First-principles data

FeHf29N40 (space group C2/m, monoclinic), neutral N vacancy, in the nitrogen-rich limit by r2SCAN → formation energy -0.29 eV
LiSr2BiSe (space group P63/mmc), neutral Se vacancy, Se-rich by r2SCAN → formation energy 5.06 eV
Ba2AuI3 (space group P2_1/m, monoclinic), neutral I vacancy, in the iodine-rich limit by r2SCAN+rVV10 → formation energy 3.26 eV
CdAl4As4Te (space group I-4, tetragonal), neutral Cd vacancy, in the cadmium-rich limit by r2SCAN+rVV10 → formation energy 3.36 eV
LiBeVO4 (space group I-4), neutral O vacancy, O-rich by r2SCAN+U → formation energy 5.73 eV
Pt8Al (space group Cmmm, orthorhombic), neutral Pt vacancy, in the platinum-rich limit by r2SCAN → formation energy 0.40 eV
HfTi2AlN (space group Cmcm), neutral N vacancy, N-rich by r2SCAN → formation energy 4.66 eV
Ba2ZnTaO6 (space group Fm-3m, cubic), neutral O vacancy, in the oxygen-rich limit by r2SCAN → formation energy -0.26 eV
Sr2Mg2Sb2Te (space group R-3m, rhombohedral), neutral Te vacancy, in the tellurium-rich limit by r2SCAN+rVV10 → formation energy 4.65 eV
SrIr2BeB (space group Fdd2, orthorhombic), neutral Sr vacancy, in the strontium-rich limit by r2SCAN → formation energy 4.28 eV
Tl4Ru4O13 (space group R-3m, rhombohedral), neutral O vacancy, in the oxygen-rich limit by r2SCAN → formation energy 1.33 eV
BiZnCl4 (space group P4/nnc), neutral Bi vacancy, Bi-rich by r2SCAN → formation energy 2.13 eV
KBaPdTaO6 (space group Pnnm), neutral O vacancy, O-rich by r2SCAN+rVV10 → formation energy 2.18 eV
HfW4Te8 (space group F-43m, cubic), neutral Te vacancy, in the tellurium-rich limit by r2SCAN+rVV10 → formation energy 2.82 eV
Na12Fe12Te7SeO48 (space group R-3, rhombohedral), neutral O vacancy, in the oxygen-rich limit by r2SCAN+rVV10 → formation energy 2.73 eV
BaGa2Se4 (space group Cccm), neutral Ga vacancy, Ga-rich by r2SCAN → formation energy 4.35 eV